Calculated properties

formula & space group & theory & hyperbolic window width [eV] & mean interband ε″ (800–2500 nm) \\
\hline
ThSi2 & P6/mmm & DFT-r2SCAN & 0.00 & 65 \\
δ-Ga & - & DFT-r2SCAN & 0.00 & 132 \\
Nb2CP MAX phase & - & DFT-r2SCAN & 0.00 & 35 \\
MgPt4Zn2Ge & P4/mmm & DFT-r2SCAN & 0.00 & 25 \\
Pd4AlSi & Pnma & DFT-r2SCAN & 0.00 & 27 \\
Ba2Pt3Si5 & Ibam & DFT-r2SCAN & 0.00 & 40 \\
IrPdBi6 & R-3 & r2SCAN+rVV10 & 0.00 & 71 \\
Ca2PtZn6 & P-3m1 & DFT-r2SCAN & 0.00 & 48 \\
CaYPt4Si4 & P4mm & DFT-r2SCAN & 0.00 & 35 \\
V2WMo3 & Cmmm & DFT-r2SCAN & 0.00 & 43 \\
BaRh6B4 & P6/mmm & DFT-r2SCAN & 0.00 & 19 \\
Ni2RhZn3 & Cmmm & DFT-r2SCAN & 0.00 & 32 \\
Hf6NbRh5 & Immm & DFT-r2SCAN & 0.00 & 45 \\
Mg8RuZn2 & C2/m & DFT-r2SCAN & 0.00 & 51 \\
Ca6CuIn5 & Cmmm & DFT-r2SCAN & 0.00 & 17 \\
Y3PtTe & P21/m & r2SCAN+rVV10 & 0.00 & 28 \\
Ca2Zn2Al & C2/m & DFT-r2SCAN & 0.00 & 40 \\
CaMgIr & P-62m & DFT-r2SCAN & 0.00 & 35 \\
Sr3Mg2Cu4 & C2/m & DFT-r2SCAN & 0.00 & 36 \\
Ca2Pt2As & Immm & DFT-r2SCAN & 0.92 & 9.6 \\
SrLaPt & Pmmn & r2SCAN+rVV10 & 0.00 & 30 \\
Sr3In7Ga2 & Cmmm & DFT-r2SCAN & 0.00 & 38 \\
Sr2Mg3Ag2 & C2/m & DFT-r2SCAN & 0.00 & 38 \\
AgSn2SbSe4 & P2/m & r2SCAN+rVV10 & 0.00 & 40 \\
CaMgAu2Ga2 & P-3m1 & DFT-r2SCAN & 0.04 & 18 \\
HfTiCu4Al2 & P4/mmm & DFT-r2SCAN & 0.00 & 15 \\
Y5RhPd4 & P4/mmm & DFT-r2SCAN & 0.00 & 14 \\
Hf3RhC & Cmcm & DFT-r2SCAN & 0.00 & 37 \\
Ta13W3 & Amm2 & DFT-r2SCAN & 0.00 & 17 \\
Cu6Ga6Sn & Immm & DFT-r2SCAN & 0.00 & 68 \\
Ba2RhPdBi4 & Amm2 & r2SCAN+rVV10 & 0.00 & 31 \\
ScMg & P4/nmm & DFT-r2SCAN & 0.00 & 36 \\